DFT results

Calculations on thorium orthogermanate (ThGeO4) [I41/a, no. 88] with r²SCAN yield a lattice constant a of 5.152 Å, a lattice constant c of 11.55 Å, a density of 7.990 g/cm³, a mean distance to the nearest neighbour of 1.873 Å and a shortest distance between two atoms of 1.769 Å. Experiment gives it a = 5.137 Å (scheelite (α)) and a density of 7.98 g/cm³ (scheelite (α), directly measured density).

With GGA-PBEsol, we obtain for Cr substituting for V in TiVSi4 [P21/m] (1 in 4) a density of states within about 0.4 eV of the Fermi level of 0.481 states/eV per atom, a spin polarisation near the Fermi level of 10.74 %, a net spin moment of the cell of 2.377 μB and a largest spin moment on one atom of 1.509 μB.

Calculations on the (11-20) surface of wurtzite ZnSe [P63mc] (4.0 Å film) with GGA-PBEsol yield an ionization energy of 6.01 eV. As measured, ZnSe (F-43m) has an ionisation energy of 6.7 eV (sum of band gap and electron affinity).

Calculations on a (110)-oriented surface of GeNiSi [F-43m, no. 216] (9.9 Å film) with GGA-PBE yield a work function of 4.69 eV.

Calculations on an In_Ti center (site 2 of 2) in Ti2Si3C5 [P3m1, no. 156] (1 in 6) with GGA-PBE yield a lattice constant a of 3.186 Å, a lattice constant c of 13.42 Å, a mean distance from the doped site to its 4 nearest neighbours of 2.203 Å and a change in volume per atom of 1.648 %.

Calculations on a S_Br center in indium oxide bromide (InOBr) [Pmmn, no. 59] (12.5% S) with PBE0@PBE yield a theoretical gap between filled and empty levels of 2.369 eV, a net spin moment of the cell of 1 μB and a largest spin moment on one atom of 0.453 μB.

Calculations on FePtPdNi [Pmmm] with LDA yield a density of states within about 0.4 eV of the Fermi level of 1.074 states/eV per atom, a spin polarisation near the Fermi level of -49.35 % and a largest spin moment on one atom of 3.033 μB.

With GGA-PBE, we obtain for a neutral V_Ni center in CoNi2Si6 [P-3m1, no. 164] (36-atom cell) a density of states within about 0.4 eV of the Fermi level of 0.254 states/eV per atom.

Calculations on a neutral C interstitial in Ti2HgC2 [P4mm] (40-atom cell) with GGA-PBEsol yield a density of states within about 0.4 eV of the Fermi level of 0.338 states/eV per atom.

Calculations on a (001)-oriented surface of WNbSi4 [I41/amd, no. 141] (12.0 Å film) with GGA-PBE yield a work function of 4.28 eV.

Calculations on an I_S center (site 1 of 3) in ordered ZrS1.5Se0.5 [P3m1, no. 156] (1 in 12) with PBE+D3(BJ) yield a lattice constant a of 3.657 Å, a lattice constant c of 11.92 Å, a mean distance from the doped site to its 3 nearest neighbours of 2.945 Å and a change in volume per atom of 3.151 %.

Calculations on CaPbZrTiO6 [Pm, no. 6] with GGA-PBEsol yield a formation energy of -2.87 eV per atom.

Calculations on Ge substituting for Ga (site 2 of 3) in InGaN2 [Cm] (1 in 9) with GGA-PBEsol yield a substitution energy of 1.11 eV.

Calculations on a two-dimensional structure of HfSn2STe5 with GGA-PBEsol (remark: doubtful) yield a work function of 5.16 eV.

Calculations on the (11-20) surface of InBP2 [R3m] (3.6 Å film) with GGA-PBE yield an ionization energy of 5.27 eV.

With r²SCAN, we obtain for a neutral V_S center (site 1 of 4) in 8H-zinc monosulfide (48-atom cell, S-rich) a formation energy of 4.03 eV.

With HSE03, we obtain for a (11-20)-oriented surface of CdHgSSe [R3m, no. 160] (4.2 Å film) a theoretical smallest direct gap of 2.200 eV.

With PBE+D4, we obtain for a (110)-oriented surface of ordered Mg0.5Zn0.5O [P4/mmm, no. 123] (6.4 Å film) (remark: doubtful: it includes the strain energy of another functional's geometry) a surface energy of 0.97 J/m².

With LDA, we obtain for a sheet of AlSb [R-3m] (3 layers) a work function of 4.35 eV. As measured, AlSb (zincblende, F-43m) has a work function of 4.86 eV.

Calculations on a (100)-oriented surface of Sc2GaN3 [Cmc21, no. 36] (5.4 Å film) with r²SCAN yield a surface energy of 1.66 J/m².

With GGA-PBEsol, we obtain for MgZnAl4O8 [F-43m, no. 216] a theoretical band gap of 4.42 eV.

Calculations on a two-dimensional structure of Sn3PbS2Se2 with rSCAN (remark: doubtful) yield an electron affinity of 3.25 eV.

Calculations on Ge4SSeTe2 [Pm] with rev-vdW-DF2 yield a volume of 25.5 Å³ per atom.

Calculations on MgCd2ZnS4 [Pm, no. 6] with GGA-PBE (remark: doubtful: it includes the strain energy of another functional's geometry) yield a formation energy of -0.85 eV per atom.

Calculations on a (11-20)-oriented surface of CdZnSeTe [R3m, no. 160] (10.5 Å film) with LDA yield an electron affinity of 4.25 eV.

With GGA-PBEsol, we obtain for a Eu_Rb center (next to 4 As, 4 Ca, 4 Rb and 2 Sb) in Rb2Ca2AsSb [P4mm, no. 99] (under +1.5% of biaxial strain in the (001) plane, 1 in 8) a substitution energy of 0.68 eV.

With r²SCAN, we obtain for wurtzite CdTe [P63mc] a formation energy of -0.56 eV per atom. Measurements on CdTe (ZnS type, F-43m) find a formation enthalpy of -24.33 kcal/mol (298 K).

With GGA-PBEsol, we obtain for a (010)-oriented surface of brannerite cadmium metavanadate (7.1 Å film) an ionization energy of 7.00 eV.

Calculations on the (10-10) surface of AuCuSn2 [P-3m1] (3.7 Å film) with GGA-PBE yield a work function of 4.37 eV.

Calculations on a (11-20)-oriented surface of ScInAlN3 [P3m1, no. 156] (7.9 Å film) with GGA-PBE yield a surface energy of 1.98 J/m².

Calculations on SnGeBiSb3Te8 [Pm, no. 6] with LDA yield a theoretical band gap of 0.00 eV.

Calculations on a neutral N_i center in SrAuSi3 [I4mm, no. 107] (under +0.75% of biaxial strain in the (001) plane (on the ordered crystal's own axes), 25-atom cell) with PBE+D3 yield a density of states within about 0.4 eV of the Fermi level of 0.270 states/eV per atom.